Calculated properties

| formula | space group | case | theory | conduction band minimum below the vacuum level [eV] |
|---|---|---|---|---|
| ZnH₂Se₂O₈ | P2₁/c, monoclinic | (001)-oriented surface, O-terminated, with H, O (out of SeO), Se (out of SeO), O and O beneath, from the bulk band edges | r2SCAN | 4.79 |